Computed values

- bare C54-phase TiSi2(001), surface Ti atom (bonded to 8 Si, and to N of the adsorbate; 0.1 Å above the adsorbate-free surface's top heavy atom; one of 2 alike) beside intact adsorbed Sn(NMe2)4, coverage 0.64 per nm²: RPBE ΔSCF on r²SCAN+rVV10 geometries (remark: its lab check passed, but had no case like this; the thin slab distorts; the surface is metastable, as it has a lower form; partly dissociated, with a bond stretched by over 18%; its calibration, in a metal, may not carry over; at best metastable, as a reacted form is lower) binding energy of the Ti 2p3/2 photoemission line (zero at the Fermi level, calibrated using one measured line) 454.23 eV